Simulation summary

## formation of the PbO⁺/Cl⁻ ion pair in electron collisions with free PbOCl molecules
r²SCAN-D4//ωB97X-D3(BJ) results
remark: not checked against measurements
Eth (thermochemical, 0 K): 7.64 eV

## the gas-phase dissociative ionization e⁻ + TMCTS → C4H15O4Si4 (SMILES C[Si]1O[SiH](C)O[SiH](C)O[SiH](C)O1) + H⁺ + 2 e⁻, parent molecule: 2,4,6,8-tetramethylcyclotetrasiloxane
r²SCAN-D4//ωB97X-D3(BJ) results
remark: not checked against measurements
Eth (thermochemical, 0 K): 17.44 eV

## electron-impact cracking of RuF₃ gas to RuF₂⁺ + F + 2e⁻
CCSD(T)//ωB97X-D3(BJ) results
remark: not checked against measurements
Eth (thermochemical, 0 K): 13.60 eV

## dissociative attachment process e + NbF₂ → F + NbF⁻ in the gas phase
ωB97M-V//ωB97X-D3(BJ) results
remark: not checked against measurements; a ground state's spin is unsure
Eth (thermochemical, 0 K): 5.66 eV

## gas-phase dissociative electron attachment e⁻ + AlCpCl2 → AlCpCl + Cl⁻
ωB97M-V//ωB97X-D3(BJ) results
remark: not checked against measurements
Eth (thermochemical, 0 K): 1.33 eV

## gas-phase dissociative electron attachment e⁻ + AlMe2F → AlMe2 + F⁻
PBE0-D3(BJ)//ωB97X-D3(BJ) results
remark: not checked against measurements
Eth (thermochemical, 0 K): 3.44 eV

## gas-phase dissociative electron attachment e⁻ + ZnH(OtBu) → ZnH + OtBu⁻
r²SCAN-D4//ωB97X-D3(BJ) results
remark: not checked against measurements
Eth (thermochemical, 0 K): 1.94 eV

## the gas-phase dissociative ionization e⁻ + SrF2 → SrF + F⁺ + 2 e⁻
ωB97M-V//ωB97X-D3(BJ) results
remark: not checked against measurements
Eth (thermochemical, 0 K): 23.37 eV